First-principles data

formula & space group & method & result \\
\hline
LiAgAl2Se4 & I-4 & r2SCAN meta-GGA & nearest neighbours (Al–Se) 2.40 Å; nearest neighbours (Li–Se) 2.56 Å; nearest neighbours (Ag–Se) 2.66 Å \\
Sc6ZnP2 & P-62m & r2SCAN meta-GGA & interband ε2 (3 eV) 8.9; interband ε2 (5 eV) 8.4 \\